Calculated properties

clean Pt(111), reaction Ni(CO)4 → Ni(CO)3* + CO* (dissociative adsorption), 1.07 nm² simulation cell / r2SCAN+rVV10 (remark: its electronic state is in doubt) / Ni-C distance at the transition state (a bond that the reaction breaks) 2.36 Å / lower bound on the transition state's imaginary frequency 97 cm-1